Calculated properties

[r2SCAN ΔSCF on r2SCAN+rVV10 geometries] bare cubic TaN(100), distorted, Si atom (bonded to N of the surface) of reacted SiH4 (split into SiH2 (on N and Ta) and 2 × H (on Ta)), coverage 0.65 per nm² (remark: not checked against measurements; the thin slab distorts; the surface is metastable, as it has a lower form; the slab is probably too thin, so it may be 0.4 eV off; other products may be lower): core-level Si 2p3/2 binding-energy shift (relative to Si bonded to 4 H in gaseous SiH4, after adding the adsorbate-free surface's work function) = -3.00 eV, initial-state part of the Si 2p3/2 shift (relative to Si bonded to 4 H in gaseous SiH4, after adding the adsorbate-free surface's work function) = 0.38 eV, final-state (screening) part of the Si 2p3/2 shift (relative to Si bonded to 4 H in gaseous SiH4, after adding the adsorbate-free surface's work function) = -3.38 eV
[r2SCAN] cubic AlSb (space group F-43m), coherent (111) twin boundary, rotation-type twin, normal tensile strain ε_⊥ = 3%, enthalpy at the fixed stress of that strain, twin-to-twin separation 36 Å (remark: not checked against measurements): calculated band gap narrowing = 0.017 eV, valence band edge relative to the perfect crystal's = 0.011 eV, conduction band edge relative to the perfect crystal's = -0.006 eV
[r2SCAN] amorphous In-Ga-Zn oxide (In:Ga:Zn = 1:1:4), O atom (bonded to 4 Zn; 3.95 Å from the defect) at an O vacancy (charge +2; the missing O was bonded to 1 In and 3 Zn; nearest metals In at 2.0 Å, Zn at 2.4 Å, Zn at 2.4 Å, Zn at 2.5 Å and Zn at 3.1 Å) (remark: such values missed their lab check; a learned potential made the glass): quadrupole coupling C_Q of ¹⁷O = -2.02 MHz, field-gradient asymmetry η = 0.73
[RPBE-D3//r2SCAN+rVV10] Sn(NMe2)4 adsorbed on Si(100)-(2×1), with one H on each dimer atom, associative (non-dissociative) adsorption at 0.85 nm⁻² (remark: not checked against measurements; at best metastable, as a reacted form is lower in r2SCAN+rVV10): adsorption energy (negative if bound) = -0.57 eV
[ωB97M-V/SMD//B3LYP-D4] second intermediate in the aqueous cleavage of the Si-O bond of SiF3-OSO2OH (a cluster model of SiO2 in sulfuric acid) by acid hydrolysis with H3O⁺, 3 further explicit waters, etchant at 1 mol/L, associative path; at this point: adduct: Si-O Wiberg bond order (bond to the leaving group) = 0.48, intrinsic atomic orbital charge on the central Si = 1.98 e, intrinsic atomic orbital charge on the leaving O = -0.91 e
[LAK on r2SCAN geometries] amorphous InGaZnO4 generated with a cooling rate of 3 K/ps, Zn atom (bonded to 4 O and 1 H; to 4 O without the defect; 2.12 Å from the defect) at interstitial H (charge -1; as H on metal; nearest metals Zn at 1.8 Å, In at 2.0 Å, Zn at 2.1 Å, Ga at 3.1 Å and Ga at 3.4 Å) (remark: such values missed their lab check; a learned potential made the glass; usually not the lowest form at this charge; includes a lasting rearrangement of the glass): quadrupole coupling C_Q of ⁶⁷Zn = 32.3 MHz
[r2SCAN+rVV10] a single Sn adatom on Co(0001) (remark: this method missed its lab check on metal adatoms): adsorption energy from the free atom (negative if bound) = -4.234 eV
[PBE0-D3(BJ)/SMD//B3LYP-D4] cleavage of the Si–N bond of the silicon nitride cluster model Si(OH)3-NH2 by H3PO4 in aqueous solution, 1 M etchant, 4 more waters treated explicitly, associative channel (remark: this method missed its lab check): Gibbs energy of the reactant complex relative to the separated reactants (25 °C) = -19.6 kJ/mol, Gibbs energy of the first transition state relative to the separated reactants (Si-O forms, 25 °C) = -3.2 kJ/mol, Gibbs energy of the intermediate relative to the separated reactants (adduct, 25 °C) = -30.2 kJ/mol, Gibbs energy of the second transition state relative to the separated reactants (Si-N breaks, 25 °C) = -6.5 kJ/mol, Gibbs energy of the product complex relative to the separated reactants (25 °C) = -73.7 kJ/mol